{"compound": "MgLa₃Y₂", "space_group": "P4/mmm", "system": "-1.5% uniaxial deformation along [110]", "method": "PBEsol", "volume [Å³/atom]": 31.8}
{"compound": "BaPdAu₂", "space_group": "R3̄m", "method": "PBEsol", "lowest optical phonon at the zone centre (negative if imaginary) [cm⁻¹]": 49.71}
{"compound": "Mg₂PbHgTe₄", "space_group": "P3m1", "method": "WC", "theoretical smallest direct gap [eV]": 1.103}
{"compound": "In3Ga2P3As2", "space_group": "R3m", "method": "MACE-MPA-0 (machine-learned potential)", "energy of formation [eV/atom]": -0.26}
{"compound": "Al₃GaO₄", "space_group": "P1", "system": "+1.2% uniaxial deformation along [001]", "method": "r2SCAN", "energy relative to the unstrained cell [meV/atom]": 0.910, "uniaxial stress, positive in tension [GPa]": 1.650}
{"compound": "β-HfMo₂O₈", "system": "-3% uniaxial deformation along [100]", "method": "PET-OMat-S (machine-learned potential)", "remark": "without LO-TO splitting", "top optical phonon [cm-1]": 958}
{"compound": "infinite-layer CaCuO₂", "system": "+2% uniaxial deformation along [100]", "method": "PBEsol", "lowest optical phonon at the zone centre (negative if imaginary) [cm⁻¹]": 99.47}
{"compound": "Zr₂SSe₂Te", "space_group": "Pm", "system": "+1.6% uniaxial deformation along [001]", "method": "BEEF-vdW", "density of states within about 0.2 eV of the Fermi level [states/eV per atom]": 0.106, "energy relative to the unstrained cell [meV/atom]": 1.855, "uniaxial stress, positive in tension [GPa]": 1.325}
{"compound": "Nb4GaSi", "space_group": "I422", "system": "on the lattice of Zr4GaSi", "method": "r2SCAN", "lowest optical phonon at the zone centre (negative if imaginary) [cm⁻¹]": 87.15}
{"compound": "TiCo₃Ga₄", "space_group": "P4/mmm", "method": "HSE06", "lowest optical phonon at the zone centre (negative if imaginary) [cm⁻¹]": 92.29}
{"compound": "RbBC", "space_group": "P6₃/mmc", "method": "PBEsol", "lowest optical phonon at the zone centre (negative if imaginary) [cm⁻¹]": 66.19}
{"compound": "AgSbSe₃", "space_group": "Cmcm", "method": "PET-OMat-S (machine-learned potential)", "remark": "without LO-TO splitting", "top optical phonon [cm-1]": 225}
{"compound": "ScInAl₂N₄", "space_group": "C2/m", "method": "PBEsol", "remark": "doubtful: two programs disagree under PBEsol", "hole mass (harmonic mean over directions) [m_e]": 0.737}
{"compound": "VCr₂", "space_group": "Fd3̄m", "method": "MACE-MPA-0 (machine-learned potential)", "highest zone-centre vibration of the computed cell [cm⁻¹]": 311.3}
{"compound": "Pt₃AuZn₄", "space_group": "P4/mmm", "method": "PET-MAD-S 1.6 (machine-learned potential)", "lowest optical phonon at the zone centre (negative if imaginary) [cm⁻¹]": 39.94}
{"compound": "Sn8PbGe", "space_group": "P4/m", "method": "HSE06", "theoretical band gap [eV]": 0.00}
{"compound": "As2GaN3", "space_group": "P3m1", "method": "HSE06", "remark": "doubtful: it relaxed to a cell whose proportions differ from the given one's by over 8%", "energy of formation [eV/atom]": 0.46}
{"compound": "Na2YScSe3S", "space_group": "Pm", "method": "r2SCAN+D3(BJ)", "remark": "doubtful: it includes the strain energy of another functional's geometry", "energy of mixing from Na2YScSe4 and Na2YScS4 in the P2/m structure [meV/atom]": 2.135}
{"compound": "CsAgPo", "space_group": "P4/nmm", "method": "r2SCAN+D3(BJ)-ATM", "theoretical band gap [eV]": 0.82}
{"compound": "Na4Br2IClF4", "space_group": "Amm2", "method": "PBEsol", "elastic Debye temperature [K]": 226.4}
{"compound": "GaAl₂N₃", "space_group": "Immm", "system": "-0.8% uniaxial deformation along [010]", "method": "r2SCAN", "longest distance from Al to its first shell of neighbours [Å]": 2.060, "mean transverse strain [%]": 0.247}
{"compound": "GaO", "space_group": "Immm", "system": "+4.5% isotropic strain within the (001) plane", "method": "r2SCAN", "volume [Å³/atom]": 14.3}
{"compound": "RuRh₃", "space_group": "I4/mmm", "method": "PET-MAD-S 1.6 (machine-learned potential)", "lowest optical phonon at the zone centre (negative if imaginary) [cm⁻¹]": 164.2}
{"compound": "C₅Si₃", "space_group": "Cm", "method": "HSE06", "remark": "without LO-TO splitting", "top optical phonon [cm-1]": 1043}